Calculated properties

| Compound | Space group | System | Method | Volume [Å³/atom] |
|---|---|---|---|---|
| Y2InGe | Amm2 | - | r2SCAN meta-GGA | 25.4 |
| Ba2Ag2S2Se | C2/m | +1.5% biaxial strain in the (001) plane | DFT-LDA | 27.2 |
| ZrCuAg | P4/nmm | - | r2SCAN meta-GGA | 17.3 |
| BePbSn2Te4 | P2/m | - | HSE06 hybrid DFT | 29.8 |